Q: What does r²SCAN give for La- and F-doped o-ZrO₂ (Pca2₁), La on 3.12% of cation sites and F on 1.56% of anion sites (0 GPa, Zr₃₁LaO₆₃F quasirandom supercell, single configuration)?
A: The mean static permittivity (at fixed strain) is 26.3, the static permittivity along the long axis a (at fixed strain) is 22.1, the static permittivity along b (at fixed strain) is 28.4 and the static permittivity along the polar axis c (at fixed strain) is 28.3.

Task: estimate the r2SCAN+rVV10 result for P42/nmc tetragonal Hf₀.₅Zr₀.₅O₂ containing 3.12% cerium on the metal sites (0 GPa, Zr₁₆Hf₁₅CeO₆₄ quasirandom supercell, single configuration) (remark: this method missed its lab check; functionals disagree widely).
Answer: mean static permittivity (at fixed strain) 59.2, lowest principal static permittivity (at fixed strain) 18.3, middle principal static permittivity (at fixed strain) 77.0 and highest principal static permittivity (at fixed strain) 82.2

Q: What does r2SCAN+rVV10 give for t-phase Hf₀.₅Zr₀.₅O₂ (P42/nmc) with 6.25% Lu (cation-site basis) and 1.56% compensating O vacancies (O-site basis) (on a (001) polar-phase template at 0% epitaxial strain, in its own energetically favored orientation, one Hf₁₅Zr₁₅Lu₂O₆₃ quasirandom configuration) (remark: this method missed its lab check; the tetragonal cell is distorted, and is tetragonal only on average)?
A: The mean static permittivity (at fixed strain) is 39.6, the static permittivity normal to the film (at fixed strain, with its fourfold axis in the film's plane) is 43.9, the lowest principal static permittivity (at fixed strain) is 20.3, the middle principal static permittivity (at fixed strain) is 38.3 and the highest principal static permittivity (at fixed strain) is 60.0.

Task: estimate the GGA-PBEsol result for monoclinic (P21/c) HfO2 with Gd on 6.25% of the cation sites and compensating vacancies on 1.56% of the O sites (clamped to the polar phase's (111) plane at 0% biaxial strain, in its own lowest orientation, one quasi-random Hf30Gd2O63 cell) (remark: not checked against measurements; the monoclinic phase is strongly distorted).
Answer: mean static permittivity (at fixed strain) 24.7, static permittivity normal to the film (at fixed strain, with its long axis at about 55° to the film's normal, its twofold axis at about 55° to the film's normal and the normal within its acute angle) 22.7, mean optical permittivity 4.89, lowest principal static permittivity (at fixed strain) 16.9, middle principal static permittivity (at fixed strain) 23.2 and highest principal static permittivity (at fixed strain) 34.1